HSE06 gives substitutional Sn on the As site (Sn_{As}) (8-fold site) in Sr₂Ag₄SbAs₃ (C222) (1/9 substitution) a substitution energy E_sub of 0.03 eV.